Crystal & Symmetry & Case & Functional & Typical nearest-neighbor distance d(W–W) [Å] & Typical distance d(W–Ru) to the closest Ru atom [Å] & Typical nearest-neighbor distance d(Ru–Ru) [Å] \\
\hline
Ru & P63/mmc & W randomly substituted for Ru, concentration of 3.1 per 100 host sites & DFT (PBEsol) & 3.72 & 2.63 & 2.62 \\